Task: estimate the r²SCAN, Reuss's bound, as under hydrostatic pressure result for huntite-type gadolinium iron borate.
Answer: bulk modulus 171 GPa